Computed values

When a Ga dangling bond (backed by three N) with added OH near the interface of HfO2 on GaN(0001) (0.7 Å deep in GaN, interface 1, Ga-face (0001) GaN/HfO2) is calculated with HISS (remark: one site in one model; the site was built around H, so may be tight; a lower structure may be missing; the passivant also bonds to other atoms; its depth differs with its charge; not checked against measurements), the BE relative to a free OH radical (positive = bound), charge state 0 initial and final is 5.00 eV, the OH removal energy to a free OH radical with EF at the GaN valence-band maximum is 1.66 eV, the ΔEb (positive if bound) vs. free •OH, EF = (E_VBM + E_CBM)/2 of GaN is 3.68 eV and the energy released on binding a free OH radical, EF at the CBM of GaN is 4.79 eV.

When a Ga dangling bond with three N back-bonds and added OH near the SiO2 interface on the polar faces of GaN (0.7 Å deep in GaN, interface 1, Ga-face (0001) GaN/SiO2) is calculated with HISS (remark: one site in one model; the site was built around H, so may be tight; a lower structure may be missing; the passivant also bonds to other atoms; its depth differs with its charge; not checked against measurements), the OH removal energy to a free OH radical with EF at the GaN valence-band maximum is 1.18 eV and the ΔEb (positive if bound) vs. free •OH, EF = (E_VBM + E_CBM)/2 of GaN is 3.21 eV.

When an O dangling bond (backed by one Si) with added OH near the interface of SiO2 on Si(001) (model 2) (3.8 Å into the amorphous SiO2 from interface 2) is calculated with r²SCAN (remark: one site in one model; its depth differs with its charge; the site was built around H, so may be tight; a lower structure may be missing; not checked against measurements), the binding energy (positive if bound) relative to a free OH radical, Fermi level at the VBM of Si is 1.46 eV, the ΔEb (positive if bound) vs. free •OH, EF = (E_VBM + E_CBM)/2 of Si is 1.08 eV and the Eb relative to an isolated OH radical (positive if bound), EF at the conduction-band minimum of Si is 0.70 eV.

When an As dangling bond (backed by three Ga) with added OH near the interface of HfO2 on GaAs(110) (1.1 Å into the GaAs from interface 2, the lower (110) face of GaAs against HfO2) is calculated with r²SCAN (remark: one site in one model; the site was built around H, so may be tight; a lower structure may be missing; the passivant doesn't stay bonded at the defect; the defect moves or rebonds away from this site; its depth differs with its charge; not checked against measurements), the BE relative to a free OH radical (positive = bound), charge state -1 initial and final is 3.79 eV, the OH removal energy to a free OH radical with EF at the GaAs valence-band maximum is 3.79 eV, the ΔEb (positive if bound) vs. free •OH, EF = (E_VBM + E_CBM)/2 of GaAs is 4.14 eV and the energy released on binding a free OH radical, EF at the CBM of GaAs is 4.56 eV.